Calculated properties

| formula | functional | remark | result |
|---|---|---|---|
| Ti3P-type Ta3Ge(1 1 0) surface | DFT (r2SCAN) | on (110), with the saddle 0.58 eV below the gas | kinetic barrier to dissociative adsorption of H2O gas with the r2SCAN meta-GGA 0.00 eV |
| Ti2InN MAX phase | the RPA on formation and cohesion (on r2SCAN's orbitals) | - | cohesive energy in the random-phase approximation 5.20 eV per atom |